DFT results

| Crystal | Space group | System | Functional | Density of states within about 0.2 eV of the Fermi energy [states/eV per atom] |
|---|---|---|---|---|
| BaRh2In | R-3m | (11-20) surface, 11.5 Å film | r2SCAN | 0.585 |